With r2SCAN+rVV10, we obtain for the (001) K2CdI2F2 surface (No. 139) a semilocal electron affinity of 3.46 eV and a semilocal ionisation energy of 6.57 eV. Calculations on the (0001) Na2PdCl6 surface (No. 148) with r2SCAN+rVV10 yield a semilocal electron affinity of 6.19 eV and a semilocal ionisation energy of 8.04 eV.